DFT results

According to HSE06, Zn substituting for Cu in SrCu4As2 in P42/mnm (1 in 16) has a N(E) within ~0.4 eV of E_F of 0.148 states/eV per atom.
According to r2SCAN, neutral Pt on the Si site in tetragonal CaPt2GeSi in P4/nmm, no. 129 (30-atom cell) has a N(E) within ~0.4 eV of E_F of 0.445 states/eV per atom.
According to vdW-DF, neutral B in an interstitial position in tetragonal Hf2ZrAgN in P4/mmm, no. 123 (30-atom cell, from the pure elements) (remark: doubtful: it includes the strain energy of another functional's geometry) has a formation enthalpy of -0.03 eV.
At the r2SCAN+D3(BJ) level, monoclinic Hf4SnSe9Te in Cm, no. 8 shows a calculated energy gap of 0.21 eV.
According to rVV10, Bi substituting for Mo (site 1 of 3) in WMo3SSe7 in P3m1 (1 in 12) has a ΔE_sub of 5.18 eV.
At the r2SCAN+rVV10 level, W4Sn2Te7SSe4 in P1 (remark: doubtful: it includes the strain energy of another functional's geometry) shows a mixing enthalpy with respect to Cm W2SnS4Se2 and Cm W2SnTe4Se2 of 7.098 meV/atom.
According to r2SCAN, orthorhombic Zr4CO in Pnc2, no. 30 has a unit cell dimension a of 5.734 Å, a unit-cell edge length b of 5.284 Å and a c-axis length of 6.515 Å.
According to MACE-MPA-0+D3(BJ) (machine-learned potential), monoclinic TiVO4 (0 1 0) in P21/m, no. 11 (7.3 Å film) has a surface formation energy of 0.57 J/m².
According to r2SCAN, the (110) surface of SrAgBi in F-43m (5.0 Å film) has a surface formation energy of 0.61 J/m².
According to PBEsol, monoclinic NbV2Ga2 (0 0 1) in C2/m, no. 12 (9.7 Å film) has an electron work function of 3.62 eV.
At the PET-OMAD-S (machine-learned potential) level, NbRu5Si4 in P4/mmm shows a heat of formation of -0.65 eV/atom.
At the HSE12s level, a neutral vacant S site in trigonal SnGe2STe2 in P3m1, no. 156 (24-atom cell) shows a calculated HOMO-LUMO gap of 0.000 eV.
According to HISS, triclinic La3Pt3Ge (0 1 0) in P-1, no. 2 (10.9 Å film) has a calculated energy gap of 0.00 eV.
At the r2SCAN+SOC level, neutral H in an interstitial position in tetragonal BaPt2Zn2 in I4/mmm, no. 139 (25-atom cell, from the pure elements) (remark: doubtful: it includes the strain energy of another functional's geometry) shows a formation enthalpy of -0.29 eV.
According to LDA, tetragonal NaPoSe2 (1 0 1) in I41/amd, no. 141 (5.3 Å film) (remark: doubtful) has an electron work function of 4.50 eV.
According to r2SCAN+rVV10, trigonal ScSiTe3 in P-31m, no. 162 has a calculated energy gap of 0.81 eV.